First-principles data

NiSi$_{2}$ (110)/rhombohedral LaAlO$_{3}$ (10$\bar{1}$4) stack by r2SCAN+rVV10 with HSE06 band edges (remark: this method failed a lab check: a barrier's change between two metals on one substrate) -> electron barrier height 1.62 eV, hole barrier height 3.63 eV
LaCu$_{2}$ (0001)/trigonal La$_{2}$O$_{3}$ (01$\bar{1}$1) stack by r2SCAN+rVV10 with HSE06 band edges (remark: this method failed a lab check: a barrier's change between two metals on one substrate) -> electron barrier height 2.14 eV, hole barrier height 3.14 eV
interface between Ni$_{3}$La and amorphous SiO$_{2}$ by DFT (r2SCAN) (remark: a learned potential made the glass) -> eWF 3.343 eV, work function Φ of the detached electrode 2.389 eV
OsB$_{2}$/3C-SiC (110) interface by r2SCAN with HSE06 band edges (remark: this method failed its lab check) -> electron barrier height 0.81 eV, hole barrier height 1.41 eV
OsB2 on Ge(111) by DFT (r2SCAN) -> interface energy 1.83 J m⁻²
interface between crystalline TaTiN$_{2}$ and amorphous HfSiO$_{4}$, with 7 O/nm² at the interface by DFT (r2SCAN) (remark: a learned potential made the glass) -> work function Φ of the detached electrode 5.421 eV
WSe$_{2}$ (0001) grown on GeSe (100) by r2SCAN+rVV10 -> work of separation 0.38 J m⁻², shortest nearest-neighbor distance across the interface 3.43 Å, interface dipole barrier -0.05 eV
tetragonal zirconia-type HfO$_{2}$ (001)/Na (110) interface by r2SCAN+rVV10 with HSE06 band edges -> electron barrier height 1.01 eV
CsS (011) grown on Ca$_{2}$SiO$_{4}$ (010) by r2SCAN+rVV10 -> work of separation 0.75 J m⁻², shortest nearest-neighbor distance across the interface 2.81 Å, interface dipole barrier -1.14 eV
V$_{3}$B$_{2}$/diamond (111) interface by DFT (r2SCAN) -> interface energy 4.28 J m⁻²
epitaxial SrTiO3 on Si(001), with 6 added O atoms by r2SCAN+rVV10 (remark: an idealized interface; not checked against measurements) -> high-frequency (clamped-ion) inverse interface capacitance 15.6 m²/F, clamped-ion equivalent oxide thickness change ΔEOT 5.4 Å
P-4m2 AlGaAs2(100) [zincblende (110)] on P-4m2 InGaP2(100) [zincblende (110)] by r2SCAN+rVV10 with HSE06 band edges (remark: not checked against measurements) -> valence band offset (AlGaAs$_{2}$ relative to InGaP$_{2}$) 0.13 eV, conduction band offset (AlGaAs$_{2}$ relative to InGaP$_{2}$) 0.10 eV
Yb/Ga$_{2}$AsP (110) interface by r2SCAN with HSE06 band edges (remark: this method failed a lab check: a barrier's change between two contacts on one III–V crystal; this method failed a lab check: a barrier's change between two nitrides or other such compounds on Si or Ge) -> electron barrier height 1.03 eV, hole barrier height 0.77 eV
Fm-3m PbSe(100) on Cmc21 Ag2GeS3(010) by r2SCAN+rVV10 with HSE06 band edges -> valence band offset (PbSe relative to Ag$_{2}$GeS$_{3}$) 0.85 eV
IrP$_{3}$ (100) on a tetragonal BaTiO$_{3}$ (100) substrate by r2SCAN+rVV10 with HSE06 band edges -> valence band offset (IrP$_{3}$ relative to BaTiO$_{3}$) 2.40 eV, conduction band offset (IrP$_{3}$ relative to BaTiO$_{3}$) -0.19 eV
LaRhO$_{3}$ (001) grown on GaAs (110) by r2SCAN+rVV10 -> work of separation 1.81 J m⁻², shortest nearest-neighbor distance across the interface 1.89 Å, interface dipole barrier -0.53 eV